Simulation summary

Q: What does PBEsol give for Co$_{2}$Rh$_{2}$Ru$_{2}$TiTa (Pmmm) (under biaxial strain of -1.2% in the (001) plane)?
A: The lattice constant a is 3.645 Å, the lattice constant b is 3.736 Å, the lattice constant c is 7.639 Å, the density is 12.05 g/cm³, the mean distance to the nearest neighbour is 2.610 Å and the shortest distance from Ta to its first shell of neighbours is 2.610 Å.

Q: What does PBE+D3(BJ) give for CsCl-type TlCa (+1.12% [001]/[110] shear strain)?
A: The lowest optical phonon at the zone centre (negative if imaginary) is 134.7 cm⁻¹.